Relaxed structures from a DFT study of interstitial Li at the perfect screw dislocation in SiC (F-43m)

They can include metastable forms and reference structures, such as a clean host or a free molecule. Learned potentials proposed many of the starting structures, and made any amorphous part.

The defect in the dipole's cell (C288LiSi288, charge -1), relaxed in r2SCAN:
577
Lattice="16.3671 -15.1168 1.5399 15.8743 15.1168 -1.5401 0 0 12.3218" pbc="T T T"
Si 23.151 7.879 -0.739
C 10.641 7.19 -0.571
C 21.361 7.276 -0.588
Si 10.643 5.306 -0.521
Si 12.425 7.83 -0.467
Si 19.551 10.425 -0.457
C 14.235 4.707 -0.386
C 19.582 4.758 -0.441
Si 16.01 5.357 -0.381
C 16.001 7.242 -0.413
Si 17.779 7.891 -0.441
C 12.422 9.713 -0.438
C 17.771 9.777 -0.399
Si 14.196 10.363 -0.368
Si 14.261 2.822 -0.277
C 14.176 12.248 -0.255
Si 15.938 12.908 -0.222
C 10.922 -0.391 0.05
Si 31.344 0.304 0.021
Si 23.09 0.403 0.021
C 15.881 14.794 -0.024
Si 4.421 0.368 0.072
C 19.772 -2.811 0.308
Si 10.878 -2.278 0.3
C 4.372 2.249 0.302
Si 27.706 2.789 0.341
Si 21.545 -2.165 0.368
C 25.922 2.132 0.45
C 9.129 -2.986 0.529
Si 6.146 2.868 0.506
Si 9.095 -4.812 0.608
C 6.142 4.755 0.584
C 23.402 -5.344 0.664
Si 24.059 5.378 0.725
C 7.284 -5.358 0.848
Si 7.937 5.341 0.814
C 7.943 7.229 0.768
C 24.062 7.252 0.754
Si 25.189 -4.743 0.905
C 22.262 4.789 0.925
Si 9.737 7.83 0.924
C 25.167 -2.814 0.977
Si 22.251 2.931 1.008
Si 20.462 7.909 0.99
C 20.461 9.798 1.038
Si 5.42 -2.136 1.149
C 8.269 -0.459 1.124
C 9.803 2.146 1.073
C 11.552 4.685 1.063
Si 13.331 5.327 1.128
Si 18.683 5.384 1.108
C 13.324 7.212 1.09
C 18.681 7.27 1.082
Si 15.101 7.86 1.127
Si 11.521 10.343 1.085
C 3.65 -2.801 1.206
Si 26.961 -2.252 1.205
C 20.492 2.253 1.208
Si 11.574 2.797 1.175
C 16.909 4.736 1.168
C 15.093 9.745 1.164
Si 16.867 10.396 1.168
C 15.163 2.194 1.3
Si 16.927 2.85 1.275
C 16.839 12.281 1.283
Si 20.48 0.361 1.445
C 26.856 -0.372 1.453
C 18.749 -0.293 1.528
Si 9.946 0.267 1.463
Si 15.223 0.307 1.506
Si 28.663 0.281 1.546
C 13.472 -0.35 1.555
C 5.316 -0.255 1.581
Si 1.752 0.337 1.554
Si 13.52 -2.235 1.749
C 15.41 -12.924 1.755
Si 17.177 -12.269 1.778
C 17.084 -2.834 1.767
Si 18.848 -2.177 1.781
C 28.608 2.163 1.823
Si 3.474 2.874 1.845
C 17.155 -10.381 1.884
Si 13.582 -9.79 1.926
Si 18.931 -9.735 1.945
Si 15.349 -7.256 1.925
C 15.338 -5.37 1.886
Si 17.113 -4.72 1.883
C 11.756 -2.886 1.855
C 11.797 -10.433 1.994
C 13.569 -7.902 1.962
C 18.926 -7.847 1.97
C 20.706 -5.32 2.014
Si 11.767 -4.768 1.963
C 22.505 -2.795 2.047
Si 8.181 -2.247 2.014
Si 9.987 -7.275 2.132
Si 20.709 -7.209 2.064
C 9.986 -5.399 2.129
Si 22.497 -4.697 2.144
Si 6.996 0.445 2.109
C 7.052 2.309 2.099
Si 24.98 2.819 2.128
C 24.979 4.707 2.181
Si 23.152 7.891 2.345
C 8.858 4.698 2.427
C 26.107 -5.406 2.461
Si 6.377 -4.692 2.45
C 6.385 -2.791 2.544
Si 23.111 0.447 2.501
C 23.174 2.31 2.497
Si 8.859 2.806 2.494
Si 21.358 5.399 2.508
C 10.637 7.206 2.509
C 21.362 7.279 2.498
Si 24.304 -2.251 2.569
C 19.581 4.762 2.641
Si 10.646 5.317 2.559
Si 12.423 7.836 2.612
Si 17.778 7.888 2.64
C 12.415 9.721 2.64
Si 19.549 10.419 2.623
C 27.878 -2.889 2.73
Si 19.59 2.88 2.747
C 14.231 4.702 2.694
Si 16.007 5.354 2.699
C 16 7.239 2.667
C 17.77 9.773 2.681
Si 14.192 10.367 2.712
Si 2.729 -2.178 2.81
Si 29.644 -2.238 2.839
C 12.479 2.161 2.778
C 17.827 2.226 2.835
Si 14.253 2.815 2.805
C 14.167 12.253 2.825
Si 15.933 12.909 2.86
C 29.596 -0.352 3.034
C 21.434 -0.258 3.009
Si 12.533 0.279 3.044
Si 17.866 0.339 3.034
C 10.73 -0.374 3.134
C 2.63 -0.294 3.061
C 16.123 -0.321 3.073
Si 26.076 0.269 3.125
Si 31.349 0.305 3.083
Si 4.364 0.359 3.145
C 15.868 14.795 3.06
C 18.075 -12.892 3.296
Si 14.507 -12.3 3.332
C 14.421 -2.865 3.305
Si 16.182 -2.207 3.271
C 14.48 -10.411 3.442
Si 16.256 -9.761 3.434
Si 14.441 -4.749 3.418
C 19.77 -2.801 3.387
Si 10.835 -2.249 3.38
Si 21.541 -2.143 3.444
C 4.37 2.25 3.383
Si 27.702 2.799 3.425
C 19.828 -10.358 3.492
C 16.247 -7.874 3.466
Si 12.672 -7.28 3.52
Si 18.026 -7.227 3.493
C 12.668 -5.398 3.489
C 18.018 -5.338 3.45
Si 19.798 -4.694 3.51
C 24.398 -0.46 3.458
C 25.928 2.148 3.533
Si 10.896 -9.798 3.582
Si 21.608 -9.727 3.63
C 10.891 -7.919 3.625
C 21.608 -7.846 3.637
C 9.046 -2.816 3.605
Si 6.135 2.923 3.597
C 23.406 -5.364 3.745
Si 9.064 -4.737 3.686
C 6.138 4.783 3.672
Si 23.401 -7.248 3.794
Si 24.058 5.348 3.789
C 24.061 7.235 3.826
C 7.278 -5.338 3.932
Si 7.941 5.346 3.897
C 7.944 7.232 3.851
Si 25.218 -4.82 3.982
C 22.263 4.759 4.011
Si 9.738 7.829 4.021
C 25.249 -2.991 4.056
Si 22.26 2.877 4.086
C 11.545 4.675 4.143
Si 20.458 7.906 4.072
C 20.454 9.79 4.121
Si 5.422 -2.157 4.228
C 9.784 2.118 4.176
C 16.907 4.736 4.248
Si 13.328 5.323 4.208
Si 18.68 5.383 4.189
C 13.321 7.21 4.168
C 18.678 7.267 4.164
Si 15.1 7.859 4.206
C 15.093 9.745 4.242
Si 11.521 10.336 4.178
Si 16.868 10.397 4.246
C 3.65 -2.812 4.284
Si 27.003 -2.285 4.286
C 20.49 2.25 4.288
Si 11.564 2.782 4.263
C 15.161 2.193 4.378
Si 16.926 2.85 4.354
C 16.842 12.284 4.361
C 27.046 -0.396 4.537
Si 20.525 0.369 4.509
C 13.468 -0.354 4.603
C 5.258 -0.29 4.638
C 18.771 -0.288 4.601
Si 1.75 0.337 4.645
Si 15.216 0.306 4.568
Si 28.742 0.276 4.628
Si 6.978 0.417 4.625
Si 9.9 0.242 4.721
C 15.412 -12.924 4.834
C 17.086 -2.832 4.85
Si 13.514 -2.239 4.817
Si 17.178 -12.27 4.857
C 11.751 -2.894 4.912
Si 18.85 -2.171 4.861
C 28.62 2.162 4.899
Si 3.473 2.874 4.929
C 17.155 -10.382 4.965
Si 13.58 -9.788 5.008
Si 18.931 -9.737 5.025
C 13.569 -7.901 5.044
C 18.924 -7.851 5.05
Si 15.349 -7.255 5.006
C 15.338 -5.369 4.969
Si 11.763 -4.775 5.031
Si 17.113 -4.719 4.965
C 11.799 -10.43 5.077
Si 20.706 -7.217 5.143
C 20.7 -5.331 5.092
C 22.487 -2.826 5.103
C 24.385 -0.473 5.127
Si 9.983 -7.284 5.192
C 9.982 -5.405 5.177
Si 22.487 -4.714 5.214
C 7.041 2.241 5.157
Si 24.961 2.804 5.185
Si 8.173 -2.299 5.272
C 24.968 4.696 5.259
Si 23.151 7.874 5.422
Si 6.366 -4.706 5.54
Si 24.295 -2.306 5.473
C 8.849 4.691 5.506
C 26.106 -5.409 5.572
C 6.366 -2.82 5.648
C 8.262 -0.47 5.61
C 23.159 2.241 5.591
Si 8.839 2.798 5.573
Si 10.643 5.306 5.64
Si 21.357 5.394 5.578
C 10.641 7.189 5.59
C 21.36 7.272 5.576
C 19.58 4.758 5.721
C 16.001 7.242 5.748
Si 12.425 7.829 5.694
Si 17.779 7.891 5.72
C 12.422 9.712 5.722
Si 19.55 10.425 5.705
C 27.877 -2.9 5.832
Si 19.587 2.876 5.823
C 14.234 4.707 5.775
Si 16.009 5.357 5.78
C 17.771 9.777 5.763
Si 14.196 10.363 5.793
Si 2.734 -2.172 5.889
Si 29.641 -2.244 5.931
C 12.497 2.164 5.86
C 17.823 2.224 5.914
Si 14.261 2.821 5.884
C 14.176 12.247 5.905
Si 15.938 12.907 5.939
Si 26.029 0.238 6.019
C 29.596 -0.357 6.144
C 2.66 -0.288 6.146
C 16.107 -0.322 6.15
C 21.363 -0.296 6.097
Si 12.616 0.279 6.122
Si 17.859 0.338 6.102
Si 23.078 0.413 6.065
C 15.881 14.793 6.137
C 10.921 -0.392 6.211
Si 31.346 0.303 6.181
Si 4.421 0.367 6.234
C 18.073 -12.892 6.379
Si 14.51 -12.296 6.411
C 14.41 -2.862 6.385
Si 16.174 -2.207 6.35
C 14.482 -10.41 6.522
Si 16.256 -9.761 6.515
C 16.247 -7.875 6.546
C 18.016 -5.343 6.531
Si 14.435 -4.748 6.498
C 19.768 -2.814 6.468
Si 10.877 -2.28 6.461
Si 21.539 -2.167 6.52
C 4.372 2.248 6.464
Si 27.69 2.781 6.492
C 19.828 -10.357 6.574
Si 12.666 -7.279 6.6
Si 18.025 -7.229 6.573
C 12.658 -5.394 6.57
Si 19.795 -4.703 6.59
C 25.904 2.116 6.581
Si 10.886 -9.8 6.66
Si 21.607 -9.721 6.72
C 10.88 -7.911 6.705
C 21.609 -7.839 6.722
C 9.128 -2.988 6.69
Si 6.146 2.868 6.667
C 6.142 4.754 6.745
C 23.402 -5.348 6.824
Si 9.094 -4.815 6.769
Si 23.404 -7.241 6.877
Si 24.062 5.348 6.865
C 7.943 7.228 6.929
C 24.064 7.233 6.909
C 7.283 -5.361 7.009
Si 7.937 5.34 6.975
Si 25.191 -4.751 7.064
C 25.171 -2.826 7.136
C 22.262 4.774 7.088
Si 9.737 7.828 7.086
C 9.803 2.146 7.234
Si 22.253 2.912 7.159
C 11.551 4.685 7.224
C 18.68 7.269 7.244
Si 20.462 7.908 7.15
C 20.461 9.797 7.199
Si 11.522 10.339 7.247
Si 5.42 -2.136 7.31
C 8.269 -0.459 7.286
Si 11.574 2.796 7.336
C 16.908 4.736 7.33
Si 13.331 5.327 7.29
Si 18.682 5.383 7.269
C 13.323 7.212 7.251
Si 15.1 7.86 7.288
C 15.092 9.745 7.325
Si 16.866 10.396 7.329
C 3.649 -2.801 7.367
Si 26.965 -2.264 7.363
C 20.488 2.247 7.369
Si 16.927 2.849 7.436
C 16.839 12.281 7.444
C 15.162 2.193 7.462
C 26.866 -0.385 7.6
Si 9.947 0.267 7.624
Si 20.462 0.355 7.59
C 13.471 -0.351 7.717
C 5.316 -0.256 7.742
C 18.738 -0.297 7.684
Si 1.752 0.336 7.715
Si 15.222 0.306 7.668
Si 28.668 0.277 7.7
C 15.408 -12.925 7.917
Si 17.176 -12.269 7.939
C 17.081 -2.837 7.927
Si 13.519 -2.236 7.91
Si 18.844 -2.181 7.941
C 17.153 -10.382 8.046
C 15.335 -5.373 8.047
Si 17.11 -4.723 8.043
C 11.755 -2.888 8.016
C 28.596 2.16 7.981
Si 3.473 2.874 8.007
Si 13.575 -9.795 8.085
Si 18.93 -9.736 8.106
C 13.566 -7.906 8.122
C 18.925 -7.849 8.131
Si 15.346 -7.259 8.085
Si 11.765 -4.772 8.124
C 11.79 -10.441 8.153
Si 20.708 -7.211 8.225
C 20.705 -5.323 8.174
C 22.505 -2.802 8.206
Si 8.181 -2.248 8.175
Si 24.987 2.808 8.247
Si 9.984 -7.284 8.29
C 9.985 -5.406 8.289
Si 22.496 -4.704 8.303
Si 6.996 0.445 8.271
C 7.052 2.309 8.26
C 24.976 4.694 8.338
Si 23.068 0.356 8.501
Si 23.154 7.885 8.499
C 26.107 -5.409 8.623
Si 6.377 -4.694 8.61
C 8.858 4.698 8.589
C 6.385 -2.792 8.705
Si 24.305 -2.28 8.718
C 23.172 2.256 8.655
Si 8.859 2.805 8.655
Si 10.646 5.316 8.72
Si 21.359 5.397 8.661
C 10.637 7.206 8.672
C 21.363 7.276 8.657
C 19.583 4.759 8.802
C 16 7.239 8.828
Si 12.423 7.835 8.774
Si 17.778 7.888 8.801
C 12.415 9.721 8.803
C 17.77 9.773 8.842
Si 19.549 10.419 8.784
C 27.879 -2.893 8.892
C 12.479 2.16 8.94
Si 19.589 2.877 8.904
C 14.231 4.702 8.856
Si 16.007 5.354 8.861
Si 14.192 10.367 8.874
Si 2.728 -2.178 8.971
Si 29.645 -2.241 9
C 17.828 2.224 8.997
Si 14.254 2.815 8.966
C 14.167 12.253 8.987
Si 15.932 12.909 9.021
C 21.421 -0.279 9.149
C 29.596 -0.353 9.194
C 2.63 -0.295 9.223
C 16.125 -0.322 9.236
Si 12.533 0.279 9.206
Si 17.868 0.337 9.197
Si 31.349 0.304 9.244
C 15.867 14.795 9.222
C 10.73 -0.375 9.296
Si 26.113 0.231 9.257
Si 4.363 0.358 9.306
Si 16.182 -2.208 9.433
C 18.075 -12.893 9.458
Si 14.5 -12.301 9.491
C 14.42 -2.866 9.466
C 19.766 -2.809 9.546
Si 10.835 -2.25 9.54
C 24.398 -0.491 9.546
C 4.37 2.25 9.544
C 14.475 -10.413 9.602
Si 16.253 -9.763 9.595
C 16.245 -7.876 9.626
C 18.015 -5.341 9.611
Si 14.439 -4.751 9.579
Si 21.534 -2.157 9.601
Si 27.698 2.794 9.588
C 19.827 -10.358 9.653
Si 10.893 -9.804 9.739
Si 12.67 -7.283 9.68
Si 18.024 -7.229 9.654
C 12.666 -5.4 9.65
Si 19.795 -4.699 9.67
C 25.915 2.141 9.691
Si 21.607 -9.728 9.791
C 10.889 -7.924 9.786
C 21.608 -7.846 9.798
Si 9.065 -4.739 9.845
C 9.046 -2.817 9.766
Si 6.135 2.923 9.758
C 6.138 4.783 9.833
C 23.406 -5.364 9.906
Si 24.06 5.355 9.941
Si 23.401 -7.249 9.956
C 7.944 7.233 10.013
C 24.063 7.237 9.984
C 7.279 -5.343 10.089
Si 25.219 -4.824 10.145
Si 7.941 5.346 10.058
C 25.249 -2.991 10.218
Li 24.103 1.29 10.241
Si 22.237 2.892 10.246
C 22.267 4.761 10.168
Si 9.738 7.83 10.184
Si 20.458 7.906 10.23
C 9.784 2.118 10.337
C 11.545 4.675 10.304
Si 18.681 5.383 10.349
C 13.322 7.21 10.33
C 18.678 7.267 10.324
C 20.454 9.79 10.281
Si 11.521 10.337 10.341
C 3.65 -2.812 10.445
Si 5.422 -2.158 10.388
Si 11.564 2.782 10.424
C 16.908 4.735 10.409
Si 13.328 5.323 10.369
Si 15.1 7.86 10.367
C 15.093 9.746 10.403
Si 16.868 10.397 10.407
Si 27.006 -2.293 10.45
C 15.162 2.193 10.539
C 20.491 2.247 10.451
Si 16.926 2.849 10.515
C 16.842 12.284 10.522
C 27.047 -0.403 10.699
Si 15.219 0.306 10.731
Si 20.544 0.363 10.671
C 13.47 -0.353 10.765
C 5.258 -0.29 10.799
C 18.784 -0.288 10.763
Si 1.749 0.337 10.806
Si 28.745 0.274 10.789
Si 6.978 0.417 10.786
Si 9.9 0.242 10.882
C 15.408 -12.924 10.993
Si 17.176 -12.27 11.017
C 17.087 -2.832 11.011
Si 13.515 -2.239 10.978
Si 18.853 -2.173 11.022
C 17.154 -10.382 11.125
C 15.338 -5.369 11.129
Si 17.113 -4.719 11.126
C 11.751 -2.893 11.073
C 28.617 2.161 11.062
Si 3.472 2.874 11.09
C 11.793 -10.432 11.24
Si 13.579 -9.79 11.168
Si 18.93 -9.737 11.185
C 13.568 -7.902 11.205
C 18.924 -7.851 11.21
Si 15.348 -7.256 11.167
Si 11.764 -4.774 11.192
Si 20.706 -7.217 11.304
C 9.982 -5.404 11.337
C 20.7 -5.33 11.253
C 22.486 -2.821 11.264
C 24.381 -0.462 11.312
C 7.042 2.241 11.318
Si 9.985 -7.281 11.351
Si 22.487 -4.712 11.375
Si 8.174 -2.299 11.432
Si 24.999 2.923 11.448
C 24.976 4.759 11.438
Si 24.294 -2.303 11.633
C 26.106 -5.407 11.735
Si 6.367 -4.707 11.698
Si 8.839 2.798 11.734
C 8.849 4.691 11.667
Si 21.356 5.401 11.739
C 6.367 -2.82 11.807
C 8.262 -0.469 11.771
C 23.178 2.257 11.758
C 27.877 -2.899 11.998
C 12.497 2.165 12.02
Si 19.587 2.875 11.987
Si 2.734 -2.172 12.05
Si 29.641 -2.243 12.093
C 17.825 2.224 12.076
Si 26.042 0.249 12.19
C 29.594 -0.356 12.308
C 2.66 -0.288 12.307
C 16.114 -0.32 12.311
C 21.378 -0.29 12.273
Si 12.617 0.28 12.283
Si 17.869 0.338 12.266
C 18.073 -12.892 12.539
C 14.413 -2.86 12.546
Si 16.177 -2.205 12.511
Si 14.51 -12.296 12.572
C 14.481 -10.41 12.682
C 19.828 -10.356 12.735
Si 16.257 -9.761 12.675
C 16.248 -7.874 12.707
Si 18.026 -7.228 12.734
C 12.662 -5.388 12.731
C 18.017 -5.341 12.692
Si 14.437 -4.745 12.659
Si 10.904 -9.775 12.825
Si 12.671 -7.271 12.762
Si 19.796 -4.7 12.751
Si 21.607 -9.72 12.881
C 10.887 -7.896 12.867
C 21.609 -7.837 12.883
Si 23.404 -7.238 13.038
